Computed values

At the PBEsol level, rhombohedral AgCu<sub>2</sub>Pt [R3m, rhombohedral] shows a density of states within about 0.2 eV of the Fermi level of 0.342 states/eV per atom, a mean Fermi velocity of 8.763 10⁵ m/s, a Drude plasma energy (mean over directions) of 7.192 eV, a Drude plasma energy (in the basal plane) of 7.645 eV, a Drude plasma energy (along c) of 6.188 eV and a resistivity times mean free path, ρλ (mean over directions) of 8.644 10⁻¹⁶ Ω m².
At the PBEsol level, trigonal Fe<sub>2</sub>Mn [P-3m1, trigonal] shows a density of states within about 0.2 eV of the Fermi level of 1.559 states/eV per atom and a mean Fermi velocity of 3.061 10⁵ m/s.
At the PET-MAD-S 1.6 (machine-learned potential) level, D023 Al<sub>3</sub>Hf [I4/mmm, tetragonal] (+2.25% biaxial strain parallel to (100)) shows a volume of 17.4 Å³/atom.
At the PBE level, La2Co6Ge3 [P-62m] shows a net magnetic moment of 0.63 μB/atom.